Calculations on gaseous InF2(NH2) (name: amidodifluoroindium) with ωB97M-V//ωB97X-D3(BJ) yield a change in the cation's energy on relaxing from the neutral's geometry of -0.94 eV and a change in the anion's energy on relaxing from the neutral's geometry of -1.05 eV.
With ωB97M-V//ωB97X-D3(BJ), we obtain for gaseous W(O)H2 (name: dihydridooxotungsten) a change in the cation's energy on relaxing from the neutral's geometry of -1.31 eV.
Calculations on gaseous AlBr3(SMe2) (name: tribromo(dimethyl sulfide)aluminium) with ωB97M-V//ωB97X-D3(BJ) yield a change in the cation's energy on relaxing from the neutral's geometry of -0.67 eV.
Calculations on gaseous MoO2(NH2)2 (name: diamidodioxomolybdenum) with ωB97M-V//ωB97X-D3(BJ) yield a change in the cation's energy on relaxing from the neutral's geometry of -0.25 eV.
Calculations on gaseous TaCl4 (name: tantalum tetrachloride) with ωB97M-V//ωB97X-D3(BJ) yield a change in the cation's energy on relaxing from the neutral's geometry of -0.51 eV.
Calculations on gaseous SnCl4(OH2) (name: aquatetrachlorotin) with ωB97M-V//ωB97X-D3(BJ) yield a change in the cation's energy on relaxing from the neutral's geometry of -1.09 eV and a change in the anion's energy on relaxing from the neutral's geometry (the anion is in loosely held pieces) of -1.36 eV.
Calculations on gaseous NbBr3 (name: niobium tribromide) with ωB97M-V//ωB97X-D3(BJ) yield a change in the cation's energy on relaxing from the neutral's geometry of -0.22 eV and a change in the anion's energy on relaxing from the neutral's geometry of -0.30 eV.
Calculations on gaseous Si(NH2)4 (name: tetraaminosilane) with ωB97M-V//ωB97X-D3(BJ) yield a change in the cation's energy on relaxing from the neutral's geometry of -0.64 eV.
Calculations on gaseous Ru(C2H4)(CO)3 (name: tricarbonyl(ethylene)ruthenium) with ωB97M-V//ωB97X-D3(BJ) yield a change in the cation's energy on relaxing from the neutral's geometry of -1.02 eV and a change in the anion's energy on relaxing from the neutral's geometry of -0.71 eV.
Calculations on gaseous Ru(EtCp)(dmpd) (name: (2,4-dimethylpentadienyl)(ethylcyclopentadienyl)ruthenium (DER)) with ωB97M-V//ωB97X-D3(BJ) yield a change in the cation's energy on relaxing from the neutral's geometry of -0.45 eV.
With ωB97M-V//ωB97X-D3(BJ), we obtain for gaseous LuCl (name: lutetium monochloride) a change in the cation's energy on relaxing from the neutral's geometry of -0.05 eV.
With ωB97M-V//ωB97X-D3(BJ), we obtain for gaseous Zr(OMe)4(OH2) (name: aquatetramethoxozirconium) a change in the cation's energy on relaxing from the neutral's geometry of -1.21 eV.